With HSE06@PBE, we obtain for a 2D sheet of ordered Mg₀.₅Cd₀.₅Cl₂ (C2/m) (1L) a calculated bandgap of 5.58 eV.
Calculations on ordered Hf₀.₂₅Zr₀.₇₅O₂ (P-42m) with GGA-PBEsol yield a calculated largest energy gap near the Fermi level of 4.092 eV and a calculated ε(lowest unoccupied) − ε(highest occupied) of 4.092 eV.
With GGA-PBE, we obtain for GeZrO₄(100) (Cmmm) (13.2 Å thick film) a surface energy per unit area of 0.72 J/m².
With MEAM (force field), we obtain for neutral Liᵢ in lithium metal (R-3m) ((111) biaxial strain ε = +2%, 36-atom cell, relative to the pure elements) (remark: doubtful) an E_f of 0.63 eV.
Calculations on Ti₂WSi₆ (titanium tungsten silicide) (C222) with r²SCAN yield an electronic density of states near the Fermi level (within about 0.2 eV) of 0.261 states/eV per atom.
When Al2O3 (α, R-3c) is measured, the density is 3.97 g/cm³ (theoretical density). Calculations on Al2O3 (Pbcn) with GGA-PBEsol yield a D_calc of 4.044 g/cm^3, a mean nearest-neighbour distance of 1.865 Å, a lattice parameter a of 7.030 Å, a b of 4.813 Å, a lattice constant c of 4.949 Å and an average distance from Al to its 6 nearest neighbors of 1.930 Å.
Calculations on CrTiZrN₃ (chromium titanium zirconium nitride) (Imm2) with GGA-PBE yield a volume of 10.3 Å³/atom.
Calculations on the (100) surface of PbBr2 (P42/mnm) (14.1 Å film) with GGA-PBEsol yield a surface energy per unit area of 0.14 J/m².